Task: estimate the r2SCAN+rVV10 result for Ni2FeSe3 (Pmmn).
Answer: calculated band-gap energy 0.0 eV

Task: estimate the r2SCAN+rVV10 result for monoclinic YCF7 (No. 4).
Answer: ρ 3.30 g/cm³, signed distance to the hull of all other phases (positive above) 48 meV per atom and cohesive energy 5.13 eV per atom

Task: estimate the r2SCAN+U+rVV10 result for orthorhombic CaCu2O3 (No. 65).
Answer: K0 125 GPa

Q: What does r2SCAN, harmonic give for MgSe (P-43m)?
A: The r2SCAN wavenumber of the lowest Γ-point optical phonon (negative when imaginary) is 80 cm-1, the highest Γ-point phonon frequency without LO-TO splitting (r2SCAN) is 382 cm-1, the lowest phonon frequency at cell-doubling wave vectors from r2SCAN (negative values denote imaginary modes) is 27 cm-1, the frequency of the most unstable phonon mode from r2SCAN (negative, or 0 if all modes are stable) is 0 cm-1, the highest frequency in the r²SCAN phonon dispersion is 382 cm-1 and the mean phonon wavenumber at the r²SCAN level is 191 cm-1.

Task: estimate the HSE06+D3 result for Ni2O(OH)2 (R-3m).
Answer: maximum local magnetic moment 1.70 μ_B, magnetization 0.00 T and E(lowest non-FM order) − E(FM) -53 meV per magnetic atom

Q: What does r²SCAN give for ZrNbWN5 (P21/c)?
A: The ρ is 6.87 g/cm³.

Task: estimate the r²SCAN result for tetragonal Fe6NiRh4Ga (No. 119).
Answer: ρ 9.45 g/cm³, signed distance to the hull of all other phases (positive above) 26 meV per atom, cohesive energy 5.04 eV per atom and DOS at the Fermi level 0.47 per eV per atom

Q: What does PBEsol give for cubic Sc16MgIrGa6Al8 (No. 225)?
A: The K0 is 84 GPa.

Task: estimate the r2SCAN+rVV10 result for orthorhombic WCu3As4 (No. 36).
Answer: total magnetic moment per atom 0.0 μB/atom

Q: What does r²SCAN give for B2 nitinol?
A: The ΔHf is -0.3 eV per atom.
In the lab, it shows a formation enthalpy of -67.7 kJ/mol (B2, 298.15 K, calorimetry).

Q: What does HSE06 give for monoclinic Al4TaV3B2O16 (No. 10) (remark: the magnetic order is undecided)?
A: The total magnetic moment per atom is 0.0 μB/atom.

Q: What does r²SCAN give for Bi2O3 (P3121)?
A: The ΔHf is -1.2 eV per atom.
Measurements on Bi2O3 (monoclinic, P21/c) find a formation enthalpy of -574 kJ/mol (298 K).

Task: estimate the the learned potential PET-MAD, at its own relaxed structure and not DFT's result for monoclinic Cu3TaO4 (No. 15).
Answer: equilibrium volume predicted by a machine-learned interatomic potential 13.66 Å³ per atom, MLIP formation energy (MLIP-relaxed structures) -1.537 eV per atom and ΔE_MLIP vs. competing phases (all phases MLIP-relaxed) 95 meV per atom

Q: What does r2SCAN+rVV10 give for monoclinic Cs2HgS2 (No. 12)?
A: The volume is 37 Å³ per atom.

Task: estimate the r2SCAN+rVV10 result for monoclinic Sn2(PO4)F (No. 14).
Answer: volume 17 Å³ per atom

Task: estimate the r2SCAN+rVV10 result for trigonal NiAlAsSe (No. 156).
Answer: volume 19 Å³ per atom

Q: What does r²SCAN give for monoclinic Cd2Zn3O5 (No. 5)?
A: The calculated band-gap energy is 0.5 eV.
Experimentally, Cd0.4Zn0.6O (alloy, wurtzite, P63mc) has an optical gap of 2.95 eV (direct, electrodeposited polycrystalline film, optical transmission).

Q: What does r2SCAN+U give for Ti3SiO6 (Pca21)?
A: The ΔHf is -3.1 eV per atom.

Task: estimate the r²SCAN result for BaAu2(AsO4)2 (P-1).
Answer: K0 46 GPa

Q: What does r²SCAN give for orthorhombic Sc4ZrN2 (No. 44)?
A: The ρ is 4.15 g/cm³, the cohesive energy is 5.65 eV per atom and the DOS at the Fermi level is 0.45 per eV per atom.

Q: What does r²SCAN give for trigonal Ni2CuC2 (No. 164)?
A: The ΔHf is 0.7 eV per atom.

Q: What does r2SCAN+rVV10 give for monoclinic Ti3Te7 (No. 11)?
A: The volume is 28 Å³ per atom.

Task: estimate the r2SCAN+rVV10 result for Ag2InAs (Pmm2) (no spin).
Answer: ΔHf -0.1 eV per atom

Task: estimate the r²SCAN result for monoclinic PtGaAlO5 (No. 10).
Answer: total magnetic moment per atom 0.0 μB/atom